Crystal  Space group  Case  Method  Calculated band gap [eV]
LaCuₓAl₁₋ₓO₃ (x = 0.375)  R-3c, no. 167  disordered solid solution  HSE06  2.15
3R-AgNiO2  R-3m  -  r²SCAN+U  0.00
Hf(S₁₋ₓOₓ)₂ (x = 0.372)  P-3m1, no. 164  disordered solid solution  HSE06  2.73
CaₓSr₁₋ₓSnO₃ (x = 0.125)  Pnma, no. 62  disordered solid solution  HSE06  3.60
CdₓMg₁₋ₓTe (x = 0.629)  F-43m, no. 216  disordered solid solution  HSE06  2.17
Gd2Ti1.5Ru0.5O7  Fd-3m  random alloy  HSE06  1.97
MgMoₓCr₁₋ₓO₄ (x = 0.5)  C2/m, no. 12  disordered solid solution  HSE06  3.95
(SbₓRh₁₋ₓ)₂Te₃ (x = 0.875)  R-3m, no. 166  disordered solid solution  HSE06  0.46
Nb₃VO₈  Cm, no. 8  -  r²SCAN+U  0.00
TiₓIr₁₋ₓO₂ (x = 0.938)  Pbca, no. 61  disordered solid solution  HSE06  1.74
Ni₂.₁₆₇Mn₀.₈₃₃V₂O₈  Cmce, no. 64  disordered solid solution  HSE06  2.94
Te0.627S0.373  P3121  random alloy  HSE06  1.28